Simulation summary

We ran DFT-r2SCAN on a neutral Ge vacancy in V2Ni9Ge in P4/mmm (48-atom cell, from the pure elements) and found that its formation energy is 1.71 eV.

We ran PET-OMat-S (machine-learned potential) on the neutral Ga vacancy (VGa) (site 3 of 4) in Ga<sub>2</sub>PSb in #1 (supercell size: 32 atoms, reference: pure elements) and found that its formation energy is 1.99 eV.

When a neutral Sn antisite on the Ge site (SnGe) (site 3 of 3) in SnGe<sub>3</sub>Si<sub>12</sub> in #8 (supercell size: 48 atoms, reference: pure elements) is calculated with PET-OMat-S (machine-learned potential), the formation energy is 0.49 eV.

We ran DFT-HSE06 on a neutral P-on-Rh antisite in MoRhP in Pnma (24-atom cell, from the pure elements) (remark: doubtful: it includes the strain energy of another functional's geometry) and found that its formation energy is 4.03 eV.

When a neutral Sn vacancy (site 1 of 3) in Sn3GeSSe7 in P3m1 (48-atom cell, from the pure elements) is calculated with HSE06+D3(BJ) (remark: doubtful: it includes the strain energy of another functional's geometry), the formation energy is 3.15 eV.

When the neutral Se vacancy (VSe) (next to 4 Zn) in Zn<sub>3</sub>Hg<sub>3</sub>Se<sub>2</sub>Te<sub>4</sub> in #25 (supercell size: 24 atoms, reference: pure elements) is calculated with DFT-r2SCAN, the formation energy is 3.48 eV.

When the neutral Sr vacancy (VSr) in Ru<sub>3</sub>Sr<sub>2</sub>O<sub>8</sub> in #12 (supercell size: 26 atoms, reference: pure elements) is calculated with DFT-HSE06 (remark: doubtful: it includes the strain energy of another functional's geometry), the formation energy is 7.79 eV.

When a neutral Pt vacancy in Mo2RhPt in Pmm2 (32-atom cell, from the pure elements) is calculated with r2SCAN+SOC (remark: doubtful: it includes the strain energy of another functional's geometry), the formation energy is 3.70 eV.